First-principles data

We ran PBEsol on HSE06 geometries on Sr on Hf's site next to interstitial Cu in monoclinic HfO2 (P21/c) (charge 0, spin 1/2, about C1 symmetry, nucleus: Hf with 7 O at 2.04 to 2.24 Å and 1 Cu at 2.55 Å, 2.55 Å from the atom with the most spin) (remark: hardly checked against measurements for such a metal; the isotropic part lacks core polarization) and found that its isotropic component of the ¹⁷⁷Hf hyperfine tensor is -5.85 MHz and its ¹⁷⁷Hf anisotropic hyperfine parameter b (A∥ = a + 2b) is -0.22 MHz. When a defect pair of substitutional O on the N site and substitutional Zr on the Al site in 2H-aluminium nitride (charge +1, spin 1/2, about Cs symmetry, nucleus: N with 3 Al at 1.87 to 1.88 Å and 1 Zr at 2.21 Å, 2.21 Å from the atom with the most spin) is calculated with DD-PBE0 on HSE06 geometries, the ¹⁴N isotropic hyperfine coupling constant is -2.54 MHz, the ¹⁴N dipolar HFCC A_dip (A∥ = A_iso + 2A_dip) is 1.88 MHz, the ¹⁴N quadrupole coupling constant e²qQ/h is 0.36 MHz and the atomic spin population (Voronoi partitioning) is 0.055 electrons. When the etch step (*Si)2SiCl2 + H(g) → (*Si)SiHCl2 + *Si• (H• breaking the Si-Si back bond; once the site has reacted with 1 Cl2) on (100)-oriented Si0.5Ge0.5 with a 2×1 surface whose dimer atoms each carry one Cl (at a site with one Si that starts bonded to Cl at 2.04, Cl at 2.06, Si at 2.33 and Si at 2.33 Å, whose 2.33 Å bond breaks, 1.22 nm² cell) is calculated with HSE06-D3(BJ)//r²SCAN+rVV10 (remark: includes the strain of a crowded layer; its k-points omit Γ, so the gap may be too wide; one random arrangement of the alloy), the calculated band gap of the thin slab before the reaction step, including surface states is 1.84 eV, the highest occupied orbital energy of the initial slab on the absolute vacuum scale is -6.56 eV, the lowest unoccupied level of the slab relative to the vacuum level before reaction is -4.72 eV, the calculated thin-slab E_gap incl. surface states after reaction and desorption of any volatile product is 1.27 eV, the highest occupied energy level of the slab relative to vacuum after the reaction step and removal of any gaseous product is -6.13 eV and the position of the slab's lowest empty electronic level after the step and loss of any gaseous product (vacuum level set to zero) is -4.86 eV. When an O atom (bonded to 3 Ga; 2.72 Å from the defect) at interstitial H (charge +1; as a hydroxyl; nearest metals Ga at 2.4 Å, Ga at 2.5 Å, Ga at 2.8 Å, Ga at 3.0 Å and Ga at 3.1 Å) in amorphous Ga2O3 (a-Ga2O3) is calculated with DFT-r2SCAN (remark: not checked against measurements; a learned potential made the glass; includes a lasting rearrangement of the glass; without the cell's charged background, about 0.2 eV higher per unit of positive charge; with the core hole its sign may differ), the initial-state O 1s core-level binding energy shift relative to the O average in the defect-free film is -0.09 eV and the ΔEB(O 1s, initial state) with respect to the same site in the defect-free cell is 0.15 eV. When the reaction Ga(C2H5)2* + F* → Ga vacancy + GaF(C2H5)2(g) at a top Ga atom (originally bonded to 6 F) on GaF3(01-12) at its sixfold site (2.01 nm² cell) is calculated with ωB97M-V//r²SCAN+rVV10 (remark: not checked against measurements; a state may be metastable), the desorption energy of the volatile etch product is 2.69 eV. When the aqueous-phase hydrolysis of the Al-N linkage by water in the Al(OH)2(H2O)-NH2 cluster representing AlN (+3 explicit H2O, pure H2O, hydrolysis) is calculated with DLPNO-CCSD(T)/CBS//B3LYP-D4 plus ωB97M-V/SMD solvation (remark: this method missed its lab check; the metal has fewer neighbors than in many solids, so may react far more easily than its film; the metal may hold too few waters; ωB97M-V's barriers on metals are below measured ones), the largest free energy barrier at 25 °C measured from the reactants or any preceding minimum is 39.7 kJ/mol and the lg(k/s⁻¹) per bond from Eyring theory in pure H2O at 25 °C is 5.8. We ran HSE06 on r²SCAN geometries on an In atom (bonded to 6 O at 2.07 to 2.29 Å) in indium zinc oxide (amorphous, 5 In per 1 Zn) (non-defective cell, melt-quench realization 6) (remark: such values missed their lab check, which had only other elements; a learned potential made the glass; the sign means little, as η is near 1) and found that its C_Q(¹¹⁵In) is -263 MHz. When an In atom (bonded to 6 O; 3.66 Å from the defect) at an O vacancy (charge 0; the missing O was bonded to 2 In and 2 Zn; nearest metals In at 1.7 Å, In at 2.0 Å, Zn at 2.1 Å, Zn at 2.5 Å and In at 3.6 Å) in amorphous In-Zn oxide (In:Zn = 1:1) is calculated with DFT-r2SCAN (remark: such values missed their lab check, which had only other elements; a learned potential made the glass), the C_Q(¹¹⁵In) is 27 MHz and the asymmetry parameter η of the electric field gradient tensor is 0.81. We ran G0W0@ωB97X-D3(BJ)//ωB97X-D3(BJ) on gaseous GaCl2(dmae) (name: dichloro(2-dimethylaminoethoxo)gallium) (remark: not checked against measurements) and found that its vertical ionization energy from occupied level 20 (counted from the HOMO, degenerate levels as one) is 24.5 eV, its vertical ionization energy from occupied level 21 (counted from the HOMO, degenerate levels as one) is 26.5 eV, its vertical ionization energy from occupied level 22 (counted from the HOMO, degenerate levels as one) is 26.6 eV, its vertical ionization energy from occupied level 23 (counted from the HOMO, degenerate levels as one) is 30.0 eV and its vertical ionization energy from occupied level 24 (counted from the HOMO, degenerate levels as one) is 30.8 eV. When an O atom (of a hydroxyl; neighbours Zn at 2.10 Å (which has 4 O), In at 2.25 Å (5 O), In at 2.28 Å (6 O); H at 0.973 Å; 0.97 Å from the defect) at interstitial H (charge -1; as a hydroxyl; nearest metals Zn at 2.3 Å, In at 2.6 Å, In at 2.6 Å, Zn at 2.9 Å and In at 3.0 Å) in amorphous InGaZnO_x (In/Ga/Zn molar ratio 4/1/1) is calculated with HSE06 on r²SCAN geometries (remark: such values missed their lab check; a learned potential made the glass; it may ionize in a larger cell; metals trap two of the electrons, and in HSE06 such forms are almost never as stable as charge +1), the C_Q(¹⁷O) is -6.21 MHz and the asymmetry parameter η of the electric field gradient tensor is 0.39. We ran r²SCAN+rVV10 on trisilylamine adsorbed on bare hexagonal La2O3(0001) (undissociated, 0.83 molecules/nm²) and found that its shortest Si(adsorbate)-La(surface) bond length is 3.37 Å, its shortest N(adsorbate)-La(surface) bond length is 2.87 Å, its shortest H(adsorbate)-La(surface) bond length is 2.36 Å, its shortest Si(adsorbate)-O(surface) bond length is 1.69 Å, its largest Δd(Si-N) on adsorption is 0.300 Å and its largest Δd(Si-H) on adsorption is 0.131 Å. When a polar Pca2_1 Hf0.5Zr0.5O2(001) slab between the (110) faces of two tungsten electrodes shorted together (8 cation planes thick, ordered alloy, bcc W strained to fit the film, abrupt single-domain model, polarization counted from cubic fluorite, with Mo in place of all the outermost cations and 1 O added for each outermost cation at its top interface, polarized toward the top interface) is calculated with LDA on r²SCAN+rVV10 geometries (remark: not checked against measurements), the n-type Schottky barrier shift at the top interface with respect to the stoichiometric case is 0.15 eV.